Simulation summary

Task: estimate the detailed balance with unit sticking on optB88-vdW//rev-vdW-DF2 result for surface-bound CH₃NCH₂ on (101̄1)-oriented hexagonal MoSi₂ with silicon termination (remark: the same calculation in rev-vdW-DF2 missed its lab check on binding energies).
Answer: log10(kd/s⁻¹) for desorption at 200 °C -1.9, log10(kd/s⁻¹) for desorption at 300 °C 1.6 and log10(kd/s⁻¹) for desorption at 400 °C 4.1

Q: What does detailed balance with unit sticking on r²SCAN+rVV10//rev-vdW-DF2 give for CH₃I on Mo(321) (remark: the same calculation in rev-vdW-DF2 missed its lab check on binding energies)?
A: The log10(kd/s⁻¹) for desorption at 200 °C is 0.1, the log10(kd/s⁻¹) for desorption at 300 °C is 2.7 and the log10(kd/s⁻¹) for desorption at 400 °C is 4.4.

Task: estimate the detailed balance with unit sticking on rev-vdW-DF2 result for RuCp2 adsorbed on Ru(10-11) (remark: this method missed its lab check on binding energies).
Answer: log10(kd/s⁻¹) for desorption at 200 °C 2.2, log10(kd/s⁻¹) for desorption at 300 °C 4.6 and log10(kd/s⁻¹) for desorption at 400 °C 6.3